Simulation summary

## rhombohedral Ca3Pd7Ag2 (R-3m)
r2SCAN meta-GGA results
average QTAIM charge of Ca: 1.42 e
average QTAIM charge of Pd: -0.56 e
average QTAIM charge of Ag: -0.17 e

## orthorhombic Zr2ZnAl (Cmmm)
r2SCAN meta-GGA results
average QTAIM charge of Zr: 0.88 e
average QTAIM charge of Zn: -0.93 e
average QTAIM charge of Al: -0.84 e

## CaAg3Zn2 (Cmcm)
r2SCAN meta-GGA results
average QTAIM charge of Ca: 1.44 e
average QTAIM charge of Ag: -0.49 e
average QTAIM charge of Zn: 0.02 e

## orthorhombic La2Ir2CuSi3 (Amm2)
r2SCAN meta-GGA results
average QTAIM charge of La: 1.53 e
average QTAIM charge of Ir: -1.42 e
average QTAIM charge of Cu: -0.56 e
average QTAIM charge of Si: 0.12 e

## NaMoSbO5 (P21/c)
r2SCAN meta-GGA results
average QTAIM charge of Na: 0.90 e
average QTAIM charge of Mo: 2.71 e
average QTAIM charge of Sb: 2.00 e
average QTAIM charge of O: -1.12 e

## monoclinic KVS3 (P2_1/m)
r²SCAN+rVV10 results
average QTAIM charge of K: 0.84 e
average QTAIM charge of V: 1.63 e
average QTAIM charge of S: -0.82 e

## Ni9Cu2Ga (P4/mmm)
r2SCAN meta-GGA results
average QTAIM charge of Ni: -0.06 e
average QTAIM charge of Cu: 0.05 e
average QTAIM charge of Ga: 0.45 e

## CaAg4F7 (P-1)
r2SCAN meta-GGA results
average QTAIM charge of Ag: 0.88 e
average QTAIM charge of Ca: 1.66 e
average QTAIM charge of F: -0.74 e

## tetragonal YAg4Al8 (I4/mmm)
r2SCAN meta-GGA results
average QTAIM charge of Y: 1.55 e
average QTAIM charge of Ag: -1.49 e
average QTAIM charge of Al: 0.55 e

## monoclinic K3Np2PuSe6 (C2/m)
r²SCAN+rVV10 results
average QTAIM charge of K: 0.80 e
average QTAIM charge of Np: 1.80 e
average QTAIM charge of Pu: 1.72 e
average QTAIM charge of Se: -1.29 e

## orthorhombic LiU3O8 (Amm2)
r²SCAN+U results
average QTAIM charge of Li: 0.90 e
average QTAIM charge of U: 2.91 e
average QTAIM charge of O: -1.20 e

## trigonal AgCrSnCl6 (P312)
r²SCAN+U+rVV10 results
average QTAIM charge of Ag: 0.63 e
average QTAIM charge of Cr: 1.66 e
average QTAIM charge of Sn: 1.41 e
average QTAIM charge of Cl: -0.62 e